formula & space group & case & experiment & method & remark & result \\
\hline
CoCsC$_4$O$_4$ & I$\bar{4}$, tetragonal & neutral Co monovacancy, supercell of 40 atoms & - & hybrid DFT (HSE06) & - & average displacement of first-nearest-neighbor atoms away from the defect site 0.038 Å; max. displacement of host atoms 0.712 Å \\
H$_8$N$_2$IBr & P4mm, tetragonal & - & - & HSE06+D3 & - & calculated density 2.646 g/cm³; mean nearest-neighbour distance 1.273 Å; lattice parameter along the a axis 5.931 Å; avg. distance from I to its 4 NNs 2.564 Å; avg. distance from Br to its 4 NNs 2.392 Å \\
β-BiFeO3 & Pnma & (001) surface, 8.1 Å film & - & hybrid DFT (HSE06) & not the ground state; doubtful & E$_{vac}$ − E$_{CBM}$ 3.6 eV \\
Al$_4$Ag$_3$Ni$_5$Ti$_4$ & P$\bar{4}$3m, cubic & - & - & DFT (LDA) & - & theoretical band gap E$_g$ 0.0 eV \\
ZnHgCdMgS$_4$ & I$\bar{4}$, tetragonal & - & - & HSEsol & - & hole eff. mass (directional harmonic avg.) 0.408 m₀ \\
CdPb$_3$S$_2$Se$_2$ & R$\bar{3}$m, rhombohedral & (11$\bar{2}$0) facet, 10.4 Å thin film & - & DFT (r2SCAN) & - & theoretical band gap E$_g$ 0.9 eV \\
RbSbF$_3$Br & P$\bar{1}$, triclinic & - & - & SOGGA & - & theoretical band gap E$_g$ 3.7 eV \\
VNi2Si3 & P-4m2 & Mo substituting for V, 1 in 4 & - & DFT-PBEsol & - & density of states N(E) averaged over approximately E$_F$ ± 0.4 eV 0.657 states/eV per atom \\
Ir$_6$Co$_2$RhTi$_3$ & P2/m, monoclinic & - & - & DFT (r2SCAN) & - & average volume per atom 14 Å3/atom \\
Cd$_5$Se$_2$Te$_3$ & Imm2, orthorhombic & (100) facet, 9.0 Å thin film & - & PBEsol+D3(BJ) & - & E$_{vac}$ − E$_{CBM}$ 4.0 eV \\
Zr6CuAs2 & P-62m & (10-10) surface, 12.8 Å film & - & hybrid DFT (HSE06) & - & theoretical band gap E$_g$ 0.0 eV \\
A15 PdV$_3$ & - & - & - & DFT-PBEsol & - & density of states N(E) averaged over approximately E$_F$ ± 0.4 eV 1.351 states/eV per atom; Hill-averaged shear modulus G$_H$ 86.30 GPa; E$_{VRH}$ 228.4 GPa; elastic constant C$_{11}$ 380.8 GPa; elastic constant C$_{12}$ 133.0 GPa; elastic constant C$_{44}$ 67.51 GPa \\
SrPt2CuSi2 & - & (10-10) film, about 11 Å thick (on the ordered crystal's own axes), with Co for the outermost Pt & - & DFT (r2SCAN) & doubtful & degree of spin polarisation around E$_F$ -22.63 % \\
NiZr$_3$O & Cmcm, orthorhombic & - & - & DFT-PBEsol & - & average volume per atom 16 Å3/atom \\
PbCoIrO$_6$ & P312, trigonal & neutral interstitial F, supercell of 27 atoms & - & DFT-PBEsol & - & density of states N(E) averaged over approximately E$_F$ ± 0.4 eV 0.576 states/eV per atom \\
In$_2$AgSc$_3$ & P$\bar{3}$m1, trigonal & - & - & DFT-PBEsol & - & incompressibility 81 GPa \\
AlIn$_5$N$_2$As$_4$ & P3m1, trigonal & Si substituting for As (site 1 of 4), sublattice concentration 1/12 & - & DFT-PBEsol & - & density of states N(E) averaged over approximately E$_F$ ± 0.4 eV 0.139 states/eV per atom \\
Ca2RhPdSn4 & Amm2 & neutral Ca-on-Rh antisite, 32-atom cell & - & optB88-vdW & - & density of states N(E) averaged over approximately E$_F$ ± 0.4 eV 0.420 states/eV per atom \\
SiO$_2$ & P1, triclinic & Nb substituting for Si (site 2 of 4), 25% Nb doping & - & DFT-PBEsol & - & lattice parameter along the a axis 5.137 Å; unit cell dimension b 7.247 Å; c lattice constant 7.089 Å; mean distance between the dopant and its 4 nearest neighbours 1.909 Å; atomic volume change ΔΩ/Ω$_0$ 13.51 % \\
Nb$_3$TiSi$_2$ & Fmm2, orthorhombic & - & - & hybrid DFT (HSE06) & - & theoretical band gap E$_g$ 0.0 eV \\
CuSrGe & I4$_1$md, tetragonal & (110) facet, 4.6 Å thin film & - & r2SCAN+D3(BJ) & - & work function Φ 2.5 eV \\
zinc blende MgSe & F$\bar{4}$3m, cubic & Rh substituting for Mg, 3.7% Rh doping & - & PBEsol+DMFT & - & largest persistent d-electron local moment in the paramagnet 2.371 μ_B; largest instantaneous d-shell magnetic moment 2.470 μ_B \\
Co$_3$CrMg$_2$S$_8$ & R$\bar{3}$m, rhombohedral & neutral Cr-on-Co antisite defect, supercell of 28 atoms & - & DFT (LDA) & not the ground state & theoretical largest gap near E$_F$ 0.271 eV; theoretical occupied-unoccupied gap 0.271 eV \\
AlInN$_2$ & Pna2$_1$, orthorhombic & (010) facet, 13.3 Å thin film & Al0.5In0.5N (alloy, wurtzite, P63mc): optical gap = 2.56 eV (film, sputtered on sapphire, degenerate n-type 10^20-10^21 cm-3, Burstein-Moss shifted) & HSEsol & - & theoretical band gap E$_g$ 2.5 eV \\
TiS3 & P21/m & Al substituting for S (site 2 of 3), 1 in 24 & - & SevenNet-l3i5 (machine-learned potential) & doubtful: it includes the strain energy of another functional's geometry & substitution energy E$_{sub}$ 0.4 eV \\
Pt7Ni2 & P-31m & - & - & EAM (force field) & - & average volume per atom 14 Å3/atom \\
TaW & Fd-3m & (110) surface, 6.8 Å film & - & DFT-PBEsol & - & work function Φ 4.8 eV \\
As & P$\bar{3}$m1, trigonal & neutral interstitial As, 36 atoms per supercell, pure elements as reference & - & HSE06+D3(BJ) & doubtful: it includes the strain energy of another functional's geometry & formation enthalpy 1.6 eV \\
Al$_2$Ni$_2$Co & - & (10-11) film, approximately 9 Å thick, indexed in the ordered unit cell, with Cu on the outermost Al sites & - & HSE12s & doubtful & work function Φ 4.2 eV \\
LiLa2FeO6 & R-3 & - & - & PBE0-1/3 & not the ground state & theoretical largest gap near E$_F$ 3.903 eV; theoretical occupied-unoccupied gap 3.903 eV; maximum local spin moment 2.849 μ_B \\
CuAg$_2$PSe$_4$ & I$\bar{4}$, tetragonal & Ge substituting for P, sublattice concentration 1/5 & - & optB88-vdW & doubtful: it includes the strain energy of another functional's geometry & substitution energy E$_{sub}$ -0.6 eV \\
TiCoAl & Cmcm & (100) surface, 7.7 Å film & - & HSE12 & doubtful: it includes the strain energy of another functional's geometry & surface energy γ 2.4 J/m2 \\